Computed values

Within r²SCAN+rVV10, BaNiGa (space group P63/mmc) is found to have an E_form of -0.2 eV/atom.